{"compound": "silicon-XII", "system": "-1% uniaxial strain along [0001]", "method": "Stillinger-Weber (force field)", "remark": "without LO-TO splitting", "highest-frequency Γ mode without LO–TO splitting [cm^-1]": 538, "experiment": "unstrained Si (diamond, Fd-3m): highest zone-centre phonon = 15.56 THz, or 519 cm⁻¹ (Raman spectroscopy)"}
{"compound": "CoPtNi6", "space_group": "P4/mmm", "method": "EAM (force field)", "remark": "without LO-TO splitting", "highest-frequency Γ mode without LO–TO splitting [cm^-1]": 308}
{"compound": "ordered W₀.₅Mo₀.₅Te₂", "space_group": "#187", "system": "at 4.5 GPa", "method": "rev-vdW-DF2", "remark": "without LO-TO splitting", "highest-frequency Γ mode without LO–TO splitting [cm^-1]": 291}
{"compound": "SnGaMo₃Zr₃", "space_group": "#146", "method": "SevenNet-l3i5 (machine-learned potential)", "remark": "without LO-TO splitting", "highest-frequency Γ mode without LO–TO splitting [cm^-1]": 254}
{"compound": "Ga2PAs", "space_group": "R3m", "system": "on the lattice of In2PAs", "method": "GFN1-xTB (tight binding)", "remark": "without LO-TO splitting", "highest-frequency Γ mode without LO–TO splitting [cm^-1]": 235}
{"compound": "tetragonal BiOBr", "space_group": "P4/nmm", "system": "+1.5% uniaxial strain along [100], other dimensions held", "method": "optB88-vdW", "remark": "without LO-TO splitting", "highest-frequency Γ mode without LO–TO splitting [cm^-1]": 425}
{"compound": "CdCu₂Ni₂Ge", "space_group": "#187", "method": "PET-OMat-S (machine-learned potential)", "remark": "without LO-TO splitting", "highest-frequency Γ mode without LO–TO splitting [cm^-1]": 257}
{"compound": "ThRu2Ga2", "space_group": "I4/mmm", "method": "PBEsol", "remark": "without LO-TO splitting", "highest-frequency Γ mode without LO–TO splitting [cm^-1]": 284}